First-principles data

Crystal & Symmetry & System & Functional & Remark & Result \\
\hline
Y5GaTe4 & C2/m & (31-2) surface & RPBE & on (31−2), N next to Y, H to Ga and Y & RPBE activation energy for NH$_3$ dissociation from the gas phase 0.25 eV; dissociation barrier of adsorbed NH$_3$ (RPBE) 0.99 eV; transition-state energy E$_{TS}$ for dissociative adsorption of NH$_3$ with the RPBE functional 0.25 eV; DFT-RPBE energy of side-by-side NH$_3$ dissociation products -0.71 eV \\
Ga$_8$Al$_7$Ge$_2$SiAs$_{14}$(100) & Fmm2 & - & RPBE & on the Ga2Al2GeAs3 side of (100), with the saddle 0.06 eV below the gas & RPBE activation energy for NH$_3$ dissociation from the gas phase 0.00 eV \\
Ti5CN4 & R-3m & (10-110) surface & RPBE & on (1 0 −1 10), N next to Ti, H to N and Ti & RPBE activation energy for NH$_3$ dissociation from the gas phase 0.69 eV; dissociation barrier of adsorbed NH$_3$ (RPBE) 1.04 eV; transition-state energy E$_{TS}$ for dissociative adsorption of NH$_3$ with the RPBE functional 0.69 eV \\